Relaxed structures from a DFT study of Al on Si's site next to interstitial H in ZrSiO4 (I41/amd)

They can include metastable forms, forms that only their symmetry keeps from distorting, and reference structures, such as a clean host or a free molecule. Many lattices were held, and may come from another functional. Learned potentials proposed many of the starting structures, and made any amorphous part.

A supercell with the defect (1 Al, 1 H, 120 O, 29 Si and 30 Zr atoms, charge +1, net moment 1 μB), relaxed in HSE06:
181
Lattice="-9.9342 3.3114 -8.982 3.3114 9.9342 8.982 9.9342 -3.3114 -8.982" pbc="T T T"
O 0 0.448 -16.798
Si 0 1.656 -15.715
O -1.215 1.649 -14.635
O 1.214 1.648 -14.634
Zr -3.303 1.643 -14.217
O 3.306 -0.443 -13.805
O -0.003 3.752 -13.141
Zr -0.001 1.651 -12.727
O -2.089 1.648 -12.305
O -4.521 1.66 -12.309
O 2.087 1.662 -12.303
O 2.097 4.984 -11.661
Zr 6.628 -1.656 -11.225
Si -3.306 1.654 -11.227
Si 3.3 1.67 -11.22
Zr -0.004 4.958 -11.231
O 0.001 0.435 -10.808
O -6.611 2.873 -10.816
O -0.006 2.869 -10.814
O 3.297 0.426 -10.16
O -3.303 2.872 -10.151
O 3.327 7.091 -10.234
O 3.299 2.876 -10.128
Zr 3.319 5.039 -9.809
Si -0.006 1.656 -9.734
Si 6.607 1.659 -9.726
Zr -3.308 4.959 -9.727
O 5.405 -1.666 -9.312
O 7.838 -1.661 -9.312
O 1.256 4.905 -9.28
O -5.406 4.964 -9.314
O -1.198 4.97 -9.317
O 5.405 5 -9.324
O 1.217 1.659 -8.658
O 5.382 1.65 -8.654
O 1.221 8.299 -8.66
O -1.216 1.656 -8.649
Zr 3.282 1.535 -8.259
Zr 3.314 8.293 -8.278
Si 6.623 -1.669 -8.234
Zr -3.31 1.657 -8.234
Si -6.623 4.97 -8.234
Si 0.009 4.958 -8.229
O 3.258 6.243 -7.978
O 3.315 -0.483 -7.828
O -3.314 3.745 -7.815
O 3.591 3.7 -7.758
O -3.316 6.172 -7.815
H 4.57 3.638 -7.694
O 6.624 -0.449 -7.157
O -6.625 3.753 -7.157
O 6.465 3.767 -7.16
O -6.627 6.185 -7.156
O 0.026 6.178 -7.156
O 0.007 3.744 -7.148
O 6.644 6.186 -7.135
Zr 6.626 1.62 -6.733
Zr -0.013 1.664 -6.727
Si -3.324 4.959 -6.733
Al 3.141 5.096 -6.75
Zr 0.006 8.269 -6.738
O 4.534 1.61 -6.328
O -4.532 1.654 -6.316
O -2.099 1.655 -6.315
O 2.106 1.674 -6.339
O 8.713 1.673 -6.309
O -4.526 8.27 -6.317
O -2.091 8.265 -6.321
O 2.098 8.255 -6.321
O 4.535 8.259 -6.335
O -4.543 4.962 -5.657
O -2.114 4.963 -5.654
O 8.74 4.952 -5.665
O 4.544 5.072 -5.611
O 2.011 4.945 -5.513
Si 3.318 1.657 -5.251
Si 3.321 8.269 -5.254
Si -3.316 1.655 -5.237
Si 9.936 1.66 -5.234
Zr -6.63 4.97 -5.238
Zr -0.029 4.967 -5.198
Zr 6.73 4.976 -5.196
Si -3.307 8.272 -5.242
O 6.633 0.439 -4.822
O 0.015 0.451 -4.829
O -0.017 2.875 -4.813
O 6.616 2.876 -4.829
O -6.629 7.066 -4.829
O -0.016 7.06 -4.812
O 6.624 7.052 -4.814
O 0.009 9.492 -4.817
O 3.3 0.452 -4.163
O -3.318 2.868 -4.154
O 3.364 2.899 -4.198
O 9.938 2.877 -4.156
O 3.358 7.016 -4.206
O -3.31 7.061 -4.155
O -3.3 9.493 -4.167
O 3.315 9.469 -4.158
Si -6.622 8.289 -3.764
Si 0.003 1.66 -3.738
Si 6.624 1.657 -3.744
Zr -3.333 4.965 -3.74
Zr 3.236 4.954 -3.673
Zr 9.972 4.968 -3.731
Si 0.005 8.276 -3.738
Si 6.623 8.278 -3.743
O -5.418 4.975 -3.317
O -1.25 4.971 -3.302
O 5.412 4.951 -3.327
O 7.856 4.955 -3.314
O 1.182 4.966 -3.243
O -1.214 1.651 -2.661
O 1.226 1.684 -2.668
O 5.409 1.653 -2.665
O 7.843 1.662 -2.668
O -5.403 8.29 -2.686
O -1.208 8.285 -2.653
O 1.229 8.256 -2.667
O 5.406 8.264 -2.666
O 7.839 8.271 -2.664
Zr -3.296 8.279 -2.257
Zr 3.318 1.645 -2.24
Si 6.619 4.948 -2.244
Si -0.053 4.972 -2.204
Zr 3.319 8.283 -2.239
O 3.298 3.746 -1.814
O 9.968 3.742 -1.822
O -3.321 3.751 -1.818
O -3.328 6.191 -1.817
O 3.3 6.183 -1.815
O 9.934 6.177 -1.833
O -3.302 10.374 -1.838
O 6.628 3.736 -1.164
O 6.626 6.167 -1.17
O 0.003 10.371 -1.168
O -0.05 3.755 -1.132
O -0.043 6.191 -1.135
Zr 6.63 8.24 -0.766
Si -3.301 11.589 -0.758
Zr 0 1.669 -0.739
Si 3.304 4.966 -0.733
Si 9.938 4.965 -0.749
Zr 0.007 8.281 -0.743
O 2.096 1.657 -0.332
O -2.091 8.27 -0.311
O 2.101 8.286 -0.333
O 4.535 8.276 -0.337
O 2.084 4.968 0.337
O 4.527 4.962 0.333
O 8.721 4.953 0.327
O -4.518 11.59 0.316
O -2.089 11.588 0.326
O -2.122 4.984 0.353
Si -3.316 8.308 0.746
Si 3.32 8.282 0.744
Zr 6.628 4.945 0.751
Zr -0.009 4.971 0.766
O -0.004 2.881 1.183
O 6.634 7.033 1.161
O 0.013 7.065 1.173
O 0.009 9.499 1.168
O 3.318 7.065 1.818
O 9.935 7.054 1.831
O 3.328 9.501 1.82
Zr 3.312 4.969 2.242
Si 6.637 8.238 2.243
Si 0.031 8.283 2.241
Zr -3.307 11.606 2.235
O 1.215 4.971 2.669
O 1.235 8.287 3.323
O 5.419 8.265 3.311
O 7.85 8.271 3.32
Zr 3.33 8.291 3.723
O 3.315 6.197 4.149
O -0.005 10.367 4.819
Zr 6.637 8.279 5.23
O 2.11 8.322 5.632
O 4.548 8.32 5.625
Si 3.332 8.329 6.697
O 3.328 9.521 7.798
